{"compound": "HfO2(210) (Pca2_1)/tetragonal CuAlS2(101) interface", "method": "r2SCAN+rVV10", "W_sep [J/m2]": 1.89, "d_min (film–substrate) [Å]": 1.83, "interface dipole [eV]": -1.94}
{"compound": "cubic HoHg(110)/monoclinic ZrSe3(001) interface", "method": "r2SCAN+rVV10", "d_min (film–substrate) [Å]": 2.97, "interface dipole [eV]": -0.999}